Calculated properties

formula; symmetry; case; functional; remark; result
BN; F-43m; C(B) defect, charge -1, C relaxed off the site; DFT-PBEsol; -; "4th shortest C···N contact distance among N atoms adjacent to C or to its initial position 2.33 Å; radial force constant for the 4th shortest C–N contact (counting N atoms neighbouring C or its unrelaxed site) 1.0 eV/Å²"
AlN; -; C(Al) defect, charge -1, C relaxed off the site; DFT-PBEsol; -; "4th shortest C···N contact distance among N atoms adjacent to C or to its initial position 3.12 Å; radial force constant for the 4th shortest C–N contact (counting N atoms neighbouring C or its unrelaxed site) -0.3 eV/Å²"
beta-Si3N4; P63/m; C on Si's site, neutral; DFT-PBEsol; its small supercell probably lowers the symmetry; "dNN(C–N) 1.52 Å; k_stretch(C–N) for the nearest N 4.1 eV/Å²; d(C–N) for the 2nd–3rd nearest N atoms 1.53 Å; bond-stretching force constant between carbon and each of its 2nd to 3rd closest nitrogen atoms 3.4 eV/Å²; d(C–N) for the 4th nearest N atom 1.54 Å; bond-stretching force constant k between C and its 4th closest N atom 3.9 eV/Å²"